Computed values

- cubic perovskite potassium bismuthate: GGA-PBEsol (remark: without LO-TO splitting) maximum zone-center phonon frequency (no LO-TO splitting) 556 cm⁻¹
- GaMn (P4/mmm, no. 123), on the lattice of TiGa: GGA-PBEsol (remark: without LO-TO splitting) maximum zone-center phonon frequency (no LO-TO splitting) 181 cm⁻¹